Calculated properties

Y$_{3}$In$_{5}$ intermetallic (space group Cmmm) | MACE-MPA-0 (machine-learned potential) | Hill-averaged shear modulus G$_{H}$: 23.84 GPa | VRH Young's modulus: 61.87 GPa | ν$_{VRH}$: 0.298 | longitudinal acoustic velocity (polycrystalline average): 3.528 km s⁻¹ | shear sound speed (polycrystalline): 1.894 km s⁻¹ | Debye temperature from elastic constants: 211.8 K
Sr$_{2}$CoPd$_{3}$Ge$_{4}$ (strontium cobalt palladium germanide) (space group P$\bar{4}$m2) | PBEsol+SOC | magnetic moment: 0.09 μB/atom
Ga$_{3}$AlPAs$_{3}$ (space group P3m1) | GFN1-xTB (tight binding) | elastic stiffness constant C$_{44}$: 25.67 GPa | ν$_{VRH}$: 0.275 | empirical Vickers hardness estimate: 4.804 GPa | longitudinal acoustic velocity (polycrystalline average): 4.808 km s⁻¹ | shear sound speed (polycrystalline): 2.677 km s⁻¹ | Debye temperature from elastic constants: 312.1 K
Zn$_{2}$SnSe$_{4}$ (zinc tin selenide) (space group I$\bar{4}$2m) | PBEsol | elastic stiffness constant C$_{33}$: 58.33 GPa | elastic stiffness constant C$_{44}$: 29.82 GPa | ν$_{VRH}$: 0.252 | longitudinal acoustic velocity (polycrystalline average): 3.452 km s⁻¹ | shear sound speed (polycrystalline): 1.987 km s⁻¹ | Debye temperature from elastic constants: 224.8 K